Simulation summary

tetragonal N3 Ta4 (I4/mmm), F interstitial defect ($\mathrm{F_{i}}$), another low site, F takes a site of N and pushes that atom out, F next to 5 Ta and 4 N, host N displaced off the lattice sites, 0.66 Å from the nearest ideal N site; r2SCAN; F vibrational energy ħω (lowest of three modes, frozen host lattice): 31 meV; ħω_2 of F in the frozen host (ω$_1$ ≤ ω$_2$ ≤ ω$_3$): 38 meV; ħω_max of the three F modes (fixed host): 64 meV